First-principles data

With r2SCAN+rVV10, we obtain for the triclinic Cs<sub>2</sub>TlSb<sub>7</sub>(001) surface (P-1) (remark: perhaps lowered by a distortion) an E<sub>surf</sub> of 0.1 J/m^2.
Calculations on the tetragonal RbIn<sub>5</sub>Te<sub>8</sub>(110) surface (I-4m2) with r2SCAN+rVV10 (remark: may be polar) yield an E<sub>surf</sub> of 0.4 J/m^2.
With r²SCAN, we obtain for the (0001) surface of Sc5O4 (P-3m1) an E<sub>surf</sub> of 1.2 J/m^2.
With r²SCAN, we obtain for the orthorhombic cesium tetrabromogallate(102) surface (Pnma) an E<sub>surf</sub> of 0.1 J/m^2.
Calculations on the cubic TiAgIn(211) surface (F-43m) with r²SCAN (remark: may be polar) yield an E<sub>surf</sub> of 1.0 J/m^2.
With r2SCAN+rVV10, we obtain for the orthorhombic CsNdCuTe<sub>3</sub>(131) surface (Cmcm) an E<sub>surf</sub> of 0.4 J/m^2.
With r2SCAN+rVV10, we obtain for the tetragonal ZnGaAl<sub>2</sub>(311) surface (P4/mmm) an E<sub>surf</sub> of 1.0 J/m^2.
With r2SCAN+rVV10, we obtain for the monoclinic Ge<sub>3</sub>P<sub>7</sub>Se<sub>3</sub>(102) surface (P2<sub>1</sub>) (remark: perhaps lowered by a distortion) an E<sub>surf</sub> of 0.4 J/m^2.
Calculations on the trigonal WTeSe(0001) surface (P-3m1) with r2SCAN+rVV10 yield an E<sub>surf</sub> of 0.2 J/m^2.
Calculations on the orthorhombic BeFeF<sub>4</sub>(111) surface (Cmcm) with r2SCAN+rVV10 yield an E<sub>surf</sub> of 0.7 J/m^2.
With r²SCAN, we obtain for the orthorhombic GdTaO<sub>3</sub>(031) surface (Amm2) (remark: may be polar) an E<sub>surf</sub> of 1.6 J/m^2.
Calculations on the (105) surface of Mg5ZnSn6Sb12 (I-4) with r²SCAN (remark: may be polar) yield an E<sub>surf</sub> of 0.5 J/m^2.
Calculations on the tetragonal Ag<sub>2</sub>BeGeS<sub>4</sub>(103) surface (I-4) with r²SCAN yield an E<sub>surf</sub> of 0.6 J/m^2.
Calculations on the orthorhombic NiTi<sub>2</sub>O<sub>5</sub>(001) surface (Cmcm) with r²SCAN yield an E<sub>surf</sub> of 1.0 J/m^2.
Calculations on the (100) surface of Ba9La2Ti12O36 (Cm) with r²SCAN (remark: may be polar) yield an E<sub>surf</sub> of 1.1 J/m^2.
Calculations on the triclinic CsTl<sub>3</sub>Sn<sub>4</sub>S<sub>6</sub>(20-1) surface (P-1) with r2SCAN+rVV10 yield an E<sub>surf</sub> of 0.3 J/m^2.
Calculations on the tetragonal BeSiAs<sub>2</sub>(211) surface (P-42c) with r²SCAN yield an E<sub>surf</sub> of 1.1 J/m^2.
Calculations on the rhombohedral BaIn<sub>2</sub>Te<sub>2</sub>(01-15) surface (R-3m) with r2SCAN+rVV10 yield an E<sub>surf</sub> of 0.3 J/m^2.
Calculations on the hexagonal LiGa<sub>2</sub>(22-43) surface (P6<sub>2</sub>22) with r²SCAN yield an E<sub>surf</sub> of 0.5 J/m^2.
With r2SCAN+rVV10, we obtain for the chalcopyrite zinc germanium dinitride(116) surface (remark: may be polar) an E<sub>surf</sub> of 2.6 J/m^2.
With r²SCAN, we obtain for the monoclinic K<sub>4</sub>ZnOS<sub>2</sub>(11-2) surface (P2<sub>1</sub>/c) an E<sub>surf</sub> of 0.3 J/m^2.
Calculations on the monoclinic Sr<sub>2</sub>La<sub>2</sub>Ge<sub>2</sub>O<sub>9</sub>(20-1) surface (P2<sub>1</sub>/c) with r²SCAN yield an E<sub>surf</sub> of 1.0 J/m^2.
Calculations on the tetragonal Ga<sub>2</sub>SnTe(102) surface (I-42d) with r2SCAN+rVV10 yield an E<sub>surf</sub> of 0.7 J/m^2.
With r²SCAN, we obtain for the hexagonal TiSn(10-12) surface (P6<sub>3</sub>/mmc) an E<sub>surf</sub> of 1.2 J/m^2.
With r²SCAN, we obtain for the (0001) surface of Bi2TeF4 (R-3m) (remark: perhaps lowered by a distortion) an E<sub>surf</sub> of 0.3 J/m^2.
Calculations on the monoclinic K<sub>4</sub>Pd<sub>2</sub>PoSe<sub>2</sub>S(100) surface (Cm) with r2SCAN+rVV10 (remark: may be polar) yield an E<sub>surf</sub> of 0.3 J/m^2.
With r²SCAN, we obtain for the cubic SrNiH<sub>3</sub>(221) surface (Pm-3m) (nonmagnetic calculation) (remark: perhaps lowered by a distortion) an E<sub>surf</sub> of 0.8 J/m^2.
Calculations on the (110) surface of LiPdF5 (C2/c) with r²SCAN yield an E<sub>surf</sub> of 0.2 J/m^2.
With r²SCAN, we obtain for the trigonal KAu<sub>5</sub>Ga<sub>8</sub>(0001) surface (P-3m1) an E<sub>surf</sub> of 0.4 J/m^2.
With r²SCAN, we obtain for the (01-12) surface of Ca2Rh3Sb (R-3m) an E<sub>surf</sub> of 1.3 J/m^2.
With r²SCAN, we obtain for the hexagonal Sc<sub>2</sub>HfB<sub>6</sub>(10-12) surface (P6/mmm) an E<sub>surf</sub> of 3.0 J/m^2.
Calculations on the orthorhombic HoCoSi(201) surface (Pnma) with r²SCAN yield an E<sub>surf</sub> of 1.6 J/m^2.